First-principles data

Calculations on a shorted capacitor of tetragonal (P4mm) BaTiO3 (001) between Cr(001) electrodes (16 cation planes thick, ending in TiO2 below and BaO above, bcc Cr strained to fit the film, single domain, polarized away from the top interface, reached by spontaneous reversal from the opposite polarity) with LDA on r2SCAN+rVV10 geometries (remark: the same calculation in HSE06 missed its lab check; carriers spilled into the film in r2SCAN+rVV10, so barriers and fields reflect a pinned band edge, not the interface) yield an electron Schottky barrier height with polarization pointing away from the interface of -0.52 eV, a conduction-band offset from the electrode Fermi level (P toward the interface) of 0.00 eV, a hole Schottky barrier height with polarization pointing away from the interface of 2.31 eV and a depth of the valence-band maximum below the electrode Fermi level (P toward the interface) of 1.78 eV.

Calculations on β-Ga2O3 (C2/m) with F on 1.67% of the O sites (9.5×10²⁰ cm⁻³) (periodic array of neutral dopants, site beside 3 Ga (1 of them tetrahedral), at the undoped r2SCAN lattice, site symmetry m, no spin-orbit coupling) with LAK on r2SCAN geometries (remark: the same calculation in HSE06 missed its lab check; another form is close in energy, and other methods may prefer it) yield a height of the Fermi level above the valence band top of 4.201 eV, an absorption-edge blueshift of 0.959 eV, an electron optical mass of 0.429 m_e and a bare plasma energy of 1.75 eV.

With rev-vdW-DF2, we obtain for the surface step SiH4* + Cl* → SiH3* + HCl* on an Rh(111) slab carrying 6.0 preadsorbed Cl atoms per nm² (cell cross-section 1.01 nm^2) (remark: not checked against measurements; a pose with a barely broken bond is lower; an adsorbed state may be short-lived; it may split as it lands; a bond is so stretched that an adsorbate may be little more than its pieces) a ΔEr (each adsorbed species calculated separately) of -0.07 eV.

With r2SCAN+rVV10, we obtain for the reaction Si3H8(g) + H* → SiH3* + Si2H6(g) (exchange with a surface group; the molecule's Si atom gives one of its own H atoms to the leaving group, and takes the surface's) at a surface Si atom on H-terminated Si(001)-(2×1) with one subsurface P atom directly below the reaction site (periodic surface cell, 2.36 nm²) (remark: not checked against measurements; other bonds change too) a reaction energy with both reactants and products at infinite separation of -0.21 eV, an E(adsorbed products) − E(separated reactants), before desorption of -0.51 eV and an energy cost of desorbing the gaseous product from the surface of 0.30 eV.

With r2SCAN-D4//ωB97X-D3(BJ), we obtain for the gas-phase dissociation GeO(OH) → GeO + OH (remark: not checked against measurements) a BDE(0 K) of 1.81 eV.

Calculations on the reaction OH* → H* + O* on Sc/Si-terminated ScSi(010) (axes c < a < b) with r2SCAN+rVV10//rev-vdW-DF2 (remark: the same calculation in rev-vdW-DF2 missed its lab check; the program warned about an electronic state) yield a transition-state energy relative to the adsorbed reactant of 1.31 eV.

With r2SCAN+rVV10, we obtain for trimethylindium on clean W(110) (coverage 0.88 per nm², reacted: split into InCH3 (on W) and 2 × CH3 (on W), 2 In-C bonds opened) a nonlocal correlation contribution to the adsorption energy (dispersion) of -0.69 eV.

With r2SCAN+rVV10, we obtain for Y,Nb-codoped polar orthorhombic HfO2 (Pca2₁) with 6.25% Y and 6.25% Nb on the cation sites ((001) film, equibiaxial strain 0%, one SQS realization, cell contents Hf28Y2Nb2O64) (remark: not checked against measurements) a unit-cell dimension a of 5.240 Å, a unit-cell edge b of 5.030 Å and a lattice constant c of 5.056 Å.